DFT results

crystal & system & functional & work function [eV] \\
\hline
yttrium disilicide (YSi$_{2}$) & (110)-oriented film, ca. 8 Å thick, outermost yttrium exchanged for lanthanum & HSE06 & 3.4 \\